First-principles data

1. Np2O2IBr in Imma: rev-vdW-DF2 (remark: doubtful: the cell and its end members may not have kept one structure) ΔH_mix relative to NpOI (P4/nmm) and NpOBr (P4/nmm) 7.698 meV atom⁻¹